Calculated properties

| Compound | System | Theory | Remark | Harmonic wavenumber [cm-1] |
|---|---|---|---|---|
| α-cristobalite SiO2(101) surface with 4.9 single silanol groups per nm² | band of the scissor of SiH2 bonded to N and O (one mode per cell) at the reacting site after the step O-SiMe3* + SiH2(NEt2)2 → O-SiH2(NEt2)* + SiMe3(NEt2) (earlier: SiMe3(NMe2) binds at O-H and loses NMe2 as HNMe2), A_cell = 1.6 nm² | rev-vdW-DF2 | such values missed their lab check in r2SCAN+rVV10; the product may have lower forms | 928 |